{"compound": "ZB indium arsenide", "system": "-2.4% biaxial strain in the (001) plane, other dimensions held", "method": "PET-OMAD-S+D3(BJ) (machine-learned potential)", "strain energy per atom [meV/atom]": 13.10, "mean in-plane stress (negative in compression) [GPa]": -3.420}
{"compound": "monoclinic Ga2Al2N3As", "space_group": "Pm", "system": "+1% uniaxial strain along [100]", "method": "PET-OMAD-S (machine-learned potential)", "strain energy per atom [meV/atom]": 0.930, "axial stress under uniaxial loading (tensile positive) [GPa]": 2.174}
{"compound": "rhombohedral ScGa2AlO6", "space_group": "R3", "system": "+3% biaxial strain in the (0001) plane", "method": "MACE-MPA-0 (machine-learned potential)", "strain energy per atom [meV/atom]": 22.48, "mean in-plane stress (negative in compression) [GPa]": 11.49}
{"compound": "4H-zinc selenide", "system": "+3.6% biaxial strain in the (0001) plane", "method": "PBEsol", "strain energy per atom [meV/atom]": 21.60, "mean in-plane stress (negative in compression) [GPa]": 4.202}